Calculated properties

crystal & symmetry & system & method & peak τ-scaled power factor σS²/τ at 300 K [×10¹⁰ W/(m K² s)] & peak τ-scaled power factor σS²/τ at 600 K [×10¹⁰ W/(m K² s)] & peak τ-scaled power factor σS²/τ at 900 K [×10¹⁰ W/(m K² s)] \\
\hline
In7GeIrO8 & F-43m & electrons & HSE06 + SOC & 1.6 & 4.4 & 7.8 \\